Computed values

NiSb4Te7 in P-3m1, pressure: 2 GPa
functional: WC
remark: doubtful: the average over energy may be far from the value at the Fermi level itself, and can even change the other way
electronic DOS in a window of about ±0.4 eV centered on the Fermi energy: 0.463 states/eV per atom

Ti3ZnN2 in P6_3/mmc
functional: OFR2
electronic DOS in a window of about ±0.4 eV centered on the Fermi energy: 0.509 states/eV per atom